DFT results

When MnSc3S4 (space group No. 221) is calculated with PET-OMat-S (machine-learned potential) (remark: doubtful: the cell and its end members may not have kept one structure), the energy of mixing from ScS and MnS in the Fm-3m structure is -7.263 meV/atom.